{"compound": "Y2RuCo", "space_group": "Fm-3m", "system": "(110) surface, 14.1 Å film", "method": "DFT-r2SCAN", "remark": "doubtful: the cells may be in different spin or electronic states, so their differences needn't come from the stated change", "density of states within about 0.2 eV of the Fermi level [states/eV per atom]": 0.819}
{"compound": "copper metasilicate", "space_group": "Pmma", "system": "Pt_Cu center, sublattice concentration 1/6", "method": "MS1", "remark": "not the ground state", "net spin moment of the cell [μB]": 5, "largest spin moment on one atom [μB]": 0.734}
{"compound": "cobalt aluminum boride (Co3Al2B2)", "space_group": "Cmmm", "system": "(100) surface plane, 4.4 Å slab", "method": "DFT-r2SCAN", "remark": "doubtful: it includes the strain energy of another functional's geometry", "surface energy [J/m²]": 2.75}
{"compound": "PtAl4Si", "space_group": "R-3m", "system": "neutral Si interstitial, 24-atom cell", "method": "DFT-PBEsol", "remark": "doubtful", "density of states within about 0.4 eV of the Fermi level [states/eV per atom]": 0.268}
{"compound": "ruthenium boride (Ru2B3)", "space_group": "P63/mmc", "system": "Hf_Ru center, sublattice concentration 1/16", "method": "DFT-r2SCAN", "density of states within about 0.4 eV of the Fermi level [states/eV per atom]": 0.224}
{"compound": "Hf6AuAs2", "space_group": "P-62m", "system": "(10-10) surface, 12.8 Å film", "method": "DFT-r2SCAN", "density of states within about 0.2 eV of the Fermi level [states/eV per atom]": 0.833}
{"compound": "Ca2GdYLi4Pb4", "space_group": "C2/m", "method": "DFT-r2SCAN", "energy of formation [eV per atom]": -0.62}
{"compound": "lanthanum palladium platinum germanide (La6PdPt3Ge4)", "space_group": "C2", "method": "DFT-r2SCAN", "volume [Å³ per atom]": 25.5}
{"compound": "SnGe", "space_group": "P-1", "system": "Sb substituting for Sn (site 2 of 3), 1 in 12", "method": "DFT-HSE06", "density of states within about 0.4 eV of the Fermi level [states/eV per atom]": 0.157}
{"compound": "indium aluminum telluride (InAlTe3)", "space_group": "R3m", "method": "r²SCAN+D3(BJ)", "density of states within about 0.2 eV of the Fermi level [states/eV per atom]": 0.225}
{"compound": "hafnium indium sulfide (Hf6In2S)", "space_group": "Fm-3m", "system": "(111) surface plane, 5.3 Å slab", "method": "DFT-r2SCAN", "surface energy [J/m²]": 1.94}
{"compound": "barium magnesium phosphide (Ba2MgP2)", "space_group": "Cmc21", "method": "WC", "mean electron mass [electron masses]": 0.42}
{"compound": "lead tin telluride (Pb4SnTe5)", "space_group": "I4/mmm", "system": "(100) surface plane, 9.1 Å slab", "method": "HSE03", "computed smallest direct gap [eV]": 1.019, "measured": "Pb0.8Sn0.2Te (alloy, Fm-3m): band gap 0.21 eV (300 K, p-type, near-surface region, from extrapolation of capacitance curve, electrolyte capacitance-voltage)"}
{"compound": "titanium copper silver fluoride (TiCuAgF8)", "space_group": "P3m1", "method": "DFT-PBEsol", "remark": "doubtful: the cell and its end members may not have kept one structure", "energy of mixing from TiAg2F8 and TiCu2F8 in the P-3m1 structure [meV/atom]": 14.90}
{"compound": "K2MnCl4Br2 (101) surface", "space_group": "I4/mmm", "system": "22.6 Å slab", "method": "DFT-PBEsol", "net moment [μB per atom]": 0.33}
{"compound": "triuranium octoxide", "space_group": "P-62m", "system": "Hf_U center, with 11.1% hafnium", "method": "LDA+U", "net spin moment of the cell [μB]": 4, "largest spin moment on one atom [μB]": 0.818}